formula, space group, method, result
rock-salt YN, -, r²SCAN shifted to the HSE06 gap, static refractive index n(0) 2.87; electronic contribution to the dielectric constant 8.24; index of refraction at 589 nm 3.07; threshold energy for direct absorption of 1 per micrometer 1.56 eV; calculated offset of the absorption onset above the band gap 0.46 eV; threshold energy for direct absorption of 10 per micrometer 1.69 eV
Au₅PdMg₆, "Immm, orthorhombic", r2SCAN, n(Pd 4d) per atom summed over filled states 9.7; Pd 4d-band center vs. EF (occupied states) -2.99 eV; n(Au 5d) per atom summed over filled states 9.8; Au 5d-band center vs. EF (occupied states) -5.11 eV
Ga₃RuY₃, "C2/m, monoclinic", r2SCAN, absorption cross section per unit volume of a small sphere in water from 400 to 700 nm 20 μm²/μm³; absorption cross section per unit volume of a small sphere in water from 700 to 1350 nm 6.2 μm²/μm³
SnSr₄Si₃, "Pmm2, orthorhombic", r2SCAN, shear modulus 30.9 GPa; tensile modulus 75.0 GPa; Poisson's coefficient ν 0.21; density ρ 3.89 g/cm3; bulk modulus B 43.3 GPa; universal elastic anisotropy (AU) 0.21
C₁₁H₁₂N₄, "P-1, triclinic", r²SCAN+rVV10, single-crystal elastic constant C44 10.7 GPa; single-crystal elastic constant C55 3.3 GPa; single-crystal elastic constant C66 6.1 GPa; single-crystal elastic constant C14 1.1 GPa; single-crystal elastic constant C15 1.0 GPa; single-crystal elastic constant C16 1.1 GPa
AgPdBaSb₂, "P4/nmm, tetragonal", r²SCAN+rVV10, wavelength of the reflectance dip 510 nm; R_min at the reflectivity dip 34 %
Zn₅IrRh₄, "P4/mmm, tetragonal", r2SCAN, NN Rh–Zn separation 2.58 Å; NN Ir–Zn separation 2.60 Å
Ni₄Hf₃Ge₂Si₂, "Immm, orthorhombic", r2SCAN, NN Ni–Si separation 2.34 Å; NN Ni–Ge separation 2.39 Å; NN Hf–Si separation 2.71 Å; NN Hf–Ni separation 2.73 Å
Cu₂Ca₄SrN₄, "P4/ncc, tetragonal", r2SCAN, mean Bader effective charge QB of Sr 1.45 e; mean Bader effective charge QB of Ca 1.42 e; mean Bader effective charge QB of Cu 0.03 e; mean Bader effective charge QB of N -1.79 e
PtSc₃Ge₃, "C2/m, monoclinic", r2SCAN, n(Sc 3d) per atom summed over filled states 1.9; Sc 3d-band center vs. EF (occupied states) -1.99 eV; n(Pt 5d) per atom summed over filled states 9.0; Pt 5d-band center vs. EF (occupied states) -4.17 eV; n(Ge 4s) per atom summed over filled states 1.4; Ge 4s-band center vs. EF (occupied states) -9.16 eV
Ga₂SrBa₂Si₂, "Immm, orthorhombic", r2SCAN, color coordinate L* 70; CIELAB a* 4; b* coordinate in CIELAB colour space -5; C* (CIELAB color) 6
NaRuC₂O₆, "R-3, rhombohedral", r2SCAN, n(Ru 4d) per atom summed over filled states 6.3; band center ε_4d − E_VBM of occupied Ru states -1.97 eV; n(C 2p) per atom summed over filled states 1.4; band center ε_2p − E_VBM of occupied C states -7.92 eV; n(O 2p) per atom summed over filled states 4.7; band center ε_2p − E_VBM of occupied O states -5.18 eV